First-principles data

## orthorhombic Li$_2$(OH)I (space group Pnma), fluorine substitutional on oxygen (FO)
HSE06 hybrid DFT results
(+/-) thermodynamic transition level above the valence band edge: 2.87 eV
(+/-) thermodynamic transition level below the conduction band edge: 2.58 eV

## cubic HgCd$_3$Te$_4$ (space group P$\bar{4}$3m), indium substitutional on cadmium (InCd)
HSE06 hybrid DFT results
(+/0) thermodynamic transition level above the valence band edge: 1.12 eV
(+/0) thermodynamic transition level below the conduction band edge: 0.00 eV

## chalcopyrite copper aluminum ditelluride, interstitial tellurium ($\mathrm{Te_{i}}$)
HSE06 hybrid DFT results
(0/-) thermodynamic transition level above the valence band edge: 1.63 eV
(0/-) thermodynamic transition level below the conduction band edge: 0.63 eV
(-/2-) thermodynamic transition level above the valence band edge: 1.70 eV
(-/2-) thermodynamic transition level below the conduction band edge: 0.56 eV

## orthorhombic hafnium oxide (space group Pca2$_1$), titanium substitutional on hafnium (TiHf)
HSE06 hybrid DFT results
(2+/0) thermodynamic transition level above the valence band edge: 0.89 eV
(2+/0) thermodynamic transition level below the conduction band edge: 5.19 eV
(0/-) thermodynamic transition level above the valence band edge: 3.58 eV
(0/-) thermodynamic transition level below the conduction band edge: 2.51 eV
(-/2-) thermodynamic transition level above the valence band edge: 5.05 eV
(-/2-) thermodynamic transition level below the conduction band edge: 1.03 eV

## monoclinic K$_2$Ca$_6$Si$_4$O$_{15}$ (space group P2/c), hydrogen interstitial ($\mathrm{H_{i}}$)
HSE06 hybrid DFT results
(+/-) thermodynamic transition level above the valence band edge: 4.36 eV
(+/-) thermodynamic transition level below the conduction band edge: 2.29 eV

## MgZn3O4 (space group Cm), interstitial Mg
r2SCAN with HSE06 band edges results
remark: further charges may be stable
(2+/+) thermodynamic transition level above the valence band edge: 2.85 eV
(2+/+) thermodynamic transition level below the conduction band edge: 0.22 eV
(+/0) thermodynamic transition level above the valence band edge: 3.02 eV
(+/0) thermodynamic transition level below the conduction band edge: 0.05 eV

## CsMgH3 (space group R-3m), interstitial H
r2SCAN with HSE06 band edges results
(+/0) thermodynamic transition level above the valence band edge: 2.62 eV
(+/0) thermodynamic transition level below the conduction band edge: 1.06 eV

## alpha-gallium nitride, cadmium substitutional on gallium adjacent to interstitial gallium ($\mathrm{Cd_{Ga}}$–$\mathrm{Ga_{i}}$)
HSE06 hybrid DFT results
(2+/0) thermodynamic transition level above the valence band edge: 2.73 eV
(2+/0) thermodynamic transition level below the conduction band edge: 0.47 eV